DFT results

compound; case; theory; remark; monolayer thickness (top atom of the uncoated surface to top atom of the molecules, excluding H) [Å]
bare Au(111); ordered monolayer of the phosphonic acid C12H27O3P (R-PO(OH)2 → RPO3* + H2, R = dodecyl), 4.58 molecules per nm², 1 per cell; rev-vdW-DF2; "this kind of calculation missed its lab check; without the herringbone reconstruction"; 15.1
bare Cu(100); ordered monolayer of the alkyne C6H10 (R-C≡CH → RCC* + ½ H2, R = butyl), 4.51 molecules per nm², 2 per cell; rev-vdW-DF2; this kind of calculation missed its lab check; 6.0
pristine Mo(110); ordered monolayer of the phosphonic acid C6H6F9O3P (R-PO(OH)2 → RPO3H* + ½ H2, R = 1H,1H,2H,2H-perfluorohexyl), 2.86 molecules per square nanometre, with 1 in the computational cell; rev-vdW-DF2; this kind of calculation missed its lab check; 9.3